Computed values

| formula | case | functional | remark | adsorption energy of the intact molecule, negative when bound [eV] |
|---|---|---|---|---|
| a-SiO2 with a surface OH coverage of 4.1 per nm² | dimethylbis(methylcyclopentadienyl)hafnium adsorbed on a full inhibitor layer of bis(dimethylamino)dimethylsilane (bound by SiMe2(NMe2)2 + H* → SiC4H12N* + C2H7N; 2.1 per nm²), less one molecule per cell,, 1.45 nm² cell | rev-vdW-DF2//r2SCAN+rVV10 | not checked against measurements; one patch of a glass that a learned potential made; the reference layer relaxed to a lower form; the slab has a lower form | -0.80 |
| amorphous Si3N4 with surface densities of 4.3 NH2 and 4.3 NH per nm² | H2O adsorbed on a full inhibitor layer of HCOOH (bound by HCOOH + NH2* → CHO2* + NH3; 4.3 per nm²), 1.16 nm² cell | ωB97M-V//r2SCAN+rVV10 | r2SCAN+rVV10 missed its lab check on layers' densities and losses; one patch of a glass that a learned potential made; the slab has a lower form | -0.54 |
| clean ruthenium (0001) surface | (cyclopentadienyl)tris(dimethylamido)hafnium adsorbed on a full inhibitor layer of thiophene (bound by thiophene → C4H4S*; 2.5 per nm²), 1.57 nm² cell | rev-vdW-DF2//r2SCAN+rVV10 | not checked against measurements | -0.84 |
| clean tungsten (110) surface | MoO2Cl2 adsorbed on a full inhibitor layer of butanal (bound by butanal → C4H7O* + ½ H2; 4.0 per nm²), 1.48 nm² cell | optB88-vdW//r2SCAN+rVV10 | not checked against measurements | -1.35 |
| a-Al2O3 with a surface OH coverage of 7.2 per nm² | WCl5 adsorbed on a full inhibitor layer of aniline (bound by aniline + OH* → C6H6N* + H2O; 4.5 per nm²), 1.11 nm² cell | optB88-vdW//r2SCAN+rVV10 | not checked against measurements; one patch of a glass that a learned potential made; the slab has a lower form | -0.59 |